DFT results

When Rh3 Sn1 Ti2 [P-3m1] is calculated with r²SCAN, the reflectance at a wavelength of 450 nm is 48 %, the reflectance at a wavelength of 550 nm is 45 %, the reflectance at a wavelength of 633 nm is 47 % and the reflectance at a wavelength of 650 nm is 47 %.

When Ag1 Au1 Mg4 Rh2 [R-3m] is calculated with r²SCAN, the reflectance at a wavelength of 450 nm is 50 %, the reflectance at a wavelength of 550 nm is 52 %, the reflectance at a wavelength of 633 nm is 65 % and the reflectance at a wavelength of 650 nm is 66 %.

When C1 Pt1 V2 [R-3m] is calculated with r²SCAN, the reflectance at a wavelength of 450 nm is 53 %, the reflectance at a wavelength of 550 nm is 58 %, the reflectance at a wavelength of 633 nm is 65 % and the reflectance at a wavelength of 650 nm is 64 %.

We ran r²SCAN on Bi1 P2 Zr5 [I4/mcm] and found that its reflectance at a wavelength of 450 nm is 42 %, its reflectance at a wavelength of 550 nm is 48 %, its reflectance at a wavelength of 633 nm is 52 % and its reflectance at a wavelength of 650 nm is 53 %.

When Ba2 Ga3 Pd4 Zn1 [P-4m2] is calculated with r²SCAN, the reflectance at a wavelength of 450 nm is 47 %, the reflectance at a wavelength of 550 nm is 63 %, the reflectance at a wavelength of 633 nm is 63 % and the reflectance at a wavelength of 650 nm is 65 %.

We ran r²SCAN on LaPtAuSn2 [P21/m] and found that its reflectance at a wavelength of 450 nm is 46 %, its reflectance at a wavelength of 550 nm is 50 %, its reflectance at a wavelength of 633 nm is 49 % and its reflectance at a wavelength of 650 nm is 50 %.

We ran r²SCAN on Au1 Pt1 [R-3m] and found that its reflectance at a wavelength of 450 nm is 61 %, its reflectance at a wavelength of 550 nm is 66 %, its reflectance at a wavelength of 633 nm is 71 % and its reflectance at a wavelength of 650 nm is 72 %.

When Pd1 Rh2 Sc3 [P4/mmm] is calculated with r²SCAN, the reflectance at a wavelength of 450 nm is 28 %, the reflectance at a wavelength of 550 nm is 46 %, the reflectance at a wavelength of 633 nm is 54 % and the reflectance at a wavelength of 650 nm is 56 %.

When Sr2Cu3Al6 [P-62m] is calculated with r²SCAN, the reflectance at a wavelength of 450 nm is 54 %, the reflectance at a wavelength of 550 nm is 55 %, the reflectance at a wavelength of 633 nm is 58 % and the reflectance at a wavelength of 650 nm is 58 %.

When Al2 Au1 Mg3 Y3 [P-62m] is calculated with r²SCAN, the reflectance at a wavelength of 450 nm is 53 %, the reflectance at a wavelength of 550 nm is 65 %, the reflectance at a wavelength of 633 nm is 63 % and the reflectance at a wavelength of 650 nm is 63 %.

We ran r²SCAN on Ca2 Ge4 Rh3 Zn1 [P-4m2] and found that its reflectance at a wavelength of 450 nm is 45 %, its reflectance at a wavelength of 550 nm is 52 %, its reflectance at a wavelength of 633 nm is 64 % and its reflectance at a wavelength of 650 nm is 67 %.

When Ta4Ga2CN [P-3m1] is calculated with r²SCAN, the reflectance at a wavelength of 450 nm is 49 %, the reflectance at a wavelength of 550 nm is 53 %, the reflectance at a wavelength of 633 nm is 54 % and the reflectance at a wavelength of 650 nm is 54 %.